First-principles data

Compound	Space group	Case	Functional	Calculated band gap [eV]
AgZnInTe3	Cm, No. 8	-	PBE0-1/3	2.0
Al2Ga2P3As	P3m1, No. 156	-	hybrid DFT (HSE06)	2.1
CdI2-type SiS2	P-3m1	-	HSE06+D3(BJ)	2.2
VPt	Pm-3m	-	PBEsol+DMFT	0.0
Pd6NiBi	P4/mmm	+2% uniaxial strain along [001]	MS-B86bl	0.0
C6H6N2O5	P2_1/c, No. 14	at a pressure of 1 GPa	HSE06+D3	4.2
Hf2Ti2Al3	P6/mmm, No. 191	+3% strain along [1-100], no Poisson relaxation	hybrid DFT (HSE06)	0.0
CaBi2GeO6	R3, No. 146	with the lattice vectors of CaBi2NbO6	QSGW	4.6
TiRuCu	I4mm, No. 107	-	r²SCAN+SOC	0.0
SiGeO4	P2_1/c, No. 14	-	HSEsol	5.1
SnBiTe3	P2_1/m, No. 11	-	hybrid DFT (HSE06)	0.0
Ca3Fe2O5Br2	I4/mmm, No. 139	(001) in-plane biaxial strain of -1.5%	r²SCAN+D3(BJ)	0.0